C6H4S4 in P2_1/c, at 6 GPa; r²SCAN+rVV10; directional harmonic mean hole mass ⟨1/mh*⟩⁻¹ 1.362 mₑ
SrHOI in P6_3mc; mBEEF; directional harmonic mean hole mass ⟨1/mh*⟩⁻¹ 0.987 mₑ